Simulation summary

Task: estimate the optB88-vdW//rev-vdW-DF2 result for *CH₃CH(CH₃)NCHCH₃ → *CH₃CH(CH₃)NCCH₃ + *H on the Co/Si-terminated CoSi₂(110) facet (remark: not checked against measurements).
Answer: reaction energy (each species adsorbed separately) -0.01 eV

Task: estimate the RPBE//rev-vdW-DF2 result for *CH₃CH₂CHC → *CH₃CHCHC + *H on the Al/Ru-terminated RuAl(110) facet (remark: not checked against measurements).
Answer: reaction energy (each species adsorbed separately) -0.05 eV